Simulation summary

α-quartz SiO2(0001) with 9.7 geminal silanols per nm², C atom (in C12H33HfN4; bonded to 2 H, N and C; C-N 1.48 Å, C-C 1.51 Å) of reacted Hf(NEtMe)4 (turned into C12H33HfN4 (with H from the slab, on O)), coverage 0.70 per nm²
functional: r2SCAN ΔSCF on r2SCAN+rVV10 geometries
remark: its lab check passed, but had no case like this; other products may be lower
C 1s XPS peak position on a binding-energy scale zeroed at the adsorbate-free surface's vacuum level and calibrated with one measured line: 291.55 eV